DFT results

Task: estimate the rev-vdW-DF2 result for the reaction CH2C* → CHC* + H* on Al/Co-terminated CoAl(110) (remark: not checked against measurements).
Answer: reaction energy at infinite separation of the adsorbed species -0.02 eV

Q: What does rev-vdW-DF2//r²SCAN+rVV10 give for the reaction O-H* + O-Mg(C5H5)* → (O)2Mg* + CpH (later ligand exchange; following O-H* + MgCp2 → O-Mg(C5H5)* + CpH; the grafted Mg is bonded to one O and one OH of the surface) on amorphous InGaZnO4 with 6.9 OH per nm² (1.16 nm² cell) (remark: not checked against measurements; may be largely strain; one patch of a glass that a learned potential made)?
A: The E_rxn to fully separated products is 0.87 eV, the reaction energy to the adsorbed products, before desorption is 0.13 eV and the E_des of the gaseous product is 0.74 eV.